{"compound": "amorphous Al2O3 with 7.2 F per nm²", "system": "surface Al atom (bonded to F and 4 O, and to C of the adsorbate; 1.7 Å below the adsorbate-free surface's top heavy atom) beside intact adsorbed Pt(MeCp)Me3, coverage 0.90 per nm²", "method": "r2SCAN+rVV10", "remark": "one small patch, and a learned potential made the glass; the surface is metastable, as it has a lower form", "r(Al-F) [angstrom]": 1.82, "d_min(Al–O) [angstrom]": 1.83, "longest Al–O bond length [angstrom]": 2.15, "substrate–adsorbate bond distance d(Al–C) [angstrom]": 2.29}